Computed values

We ran r2SCAN on CoRhCl6 (space group R-3) and found that its mean atomic volume is 20 Å3/atom.
When NbSe2 (space group P63/mmc) is calculated with v2-sregTM, the average DOS within approximately ±0.4 eV of the Fermi level is 0.617 states/eV per atom.
We ran PBEsol on tetragonal silver thiophosphate (space group I-42m, no. 121) and found that its CBM effective mass is 0.20 m_0.
We ran r²SCAN+D3(BJ) on monoclinic CdPO2F (space group P21/m, no. 11) and found that its CBM effective mass is 1.24 m_0.
We ran HSE06 on tetragonal Sr2HfPbSe6 (space group P4mm, no. 99) and found that its computed band gap E_g is 0.0 eV.
When Mg2PbCl6 (space group P-31m) (+3% biaxial strain in the (0001) plane) is calculated with PBEsol, the mean atomic volume is 25 Å3/atom.
We ran PBEsol on orthorhombic Ag3VSe4 (space group Imm2, no. 44) and found that its mean atomic volume is 24 Å3/atom.
We ran WC on rhombohedral CsRb2Au3Sb2 (space group R-3m, no. 166) and found that its lowest optical-branch frequency at the BZ center (negative for an imaginary mode) is 28.52 cm^-1.
We ran PBEsol+SOC on Ru2Al3 (space group I4/mmm) and found that its computed band gap E_g is 0.0 eV.
When monoclinic AgCd2GaS2Se2 (space group Cm, no. 8) is calculated with LDA (remark: doubtful: it includes the strain energy of another functional's geometry), the E_f is -0.5 eV per atom.
We ran HSE06 on orthorhombic indium monosulfide (space group Pnnm, no. 58) (+0.5% uniaxial strain parallel to [001]) and found that its longest In bond length in the first coordination shell is 2.804 Å and its mean lateral strain ε_lat is -0.188 %.
When rhombohedral LaCuGeI (space group R-3m, no. 166) is calculated with HSE06+D3(BJ), the computed band gap E_g is 0.0 eV.
We ran LDA on orthorhombic CaRuN3 (space group Cmcm, no. 63) (in the CaFeN3 lattice) and found that its average DOS within approximately ±0.2 eV of the Fermi level is 0.449 states/eV per atom.
We ran BLYP on tetragonal BaAgPS4 (space group I-4, no. 82) and found that its hole effective mass (harmonic mean over directions) is 2.207 m_0.
When tetragonal TiGeO4 (space group I-4m2, no. 119) is calculated with PBEsol, the mean atomic volume is 11 Å3/atom.
We ran r2SCAN on tetragonal Sr2Cu2MgO2Se2 (space group I4/mmm, no. 139) and found that its mean atomic volume is 17 Å3/atom.
When HfO2 (space group Pbcn) (+1.5% uniaxial strain along [001]) is calculated with MS-PBEl, the CBM effective mass is 0.98 m_0.
We ran PET-MAD-S 1.6 (machine-learned potential) on tetragonal AgCuBi (space group I4/mmm, no. 139) and found that its elastic constant C44 is 14.93 GPa, its Poisson's ratio (Hill) is 0.384, its speed of sound (longitudinal, polycrystalline) is 3.056 km s⁻¹, its transverse elastic wave velocity in the polycrystal is 1.326 km s⁻¹ and its Debye temperature (elastic) is 163.9 K.
We ran vdW-DF-cx on cubic TiIr5 (space group F-43m, no. 216) and found that its average DOS within approximately ±0.2 eV of the Fermi level is 1.512 states/eV per atom.
When NiAs-type titanium monoselenide (space group P63/mmc, no. 194) is calculated with BEEF-vdW, the average DOS within approximately ±0.2 eV of the Fermi level is 0.653 states/eV per atom and the average Fermi velocity is 2.313 10⁵ m/s.
When orthorhombic ordered Cd0.25Hg0.25Zn0.5Te (space group Pmm2, no. 25) (Pm configuration, 62% heteroatomic pairs) is calculated with CAM-B3LYP (remark: doubtful: it includes the strain energy of another functional's geometry), the energy relative to the Pm ordering with 46% unlike pairs is 1.524 meV atom⁻¹.
When monoclinic Pd2Ni3In2 (space group C2/m, no. 12) is calculated with PBEsol, the Debye temperature (elastic) is 279.6 K.
When trigonal ZrSi5Ge6 (space group P3m1, no. 156) is calculated with r2SCAN, the average DOS within approximately ±0.4 eV of the Fermi level is 0.202 states/eV per atom.
When SrLuF5 (space group C2/c) is calculated with PET-MAD-S 1.6 (machine-learned potential) (remark: without LO-TO splitting), the top zone-centre optical mode is 465 cm^-1.